Q: What does PW91 give for Li8HfO6 (R-3) (at 3 GPa)?
A: The theoretical band gap is 5.55 eV.

Q: What does GW (G0W0 from PBEsol) give for rocksalt NaCl (#225) (+2% strain applied along the [001] axis)?
A: The theoretical band gap is 7.93 eV.
Experiment gives unstrained NaCl (rocksalt, Fm-3m) a band gap of 8.4 eV (80 K, direct, Γ15(3/2)-Γ1 interband threshold, optical absorption).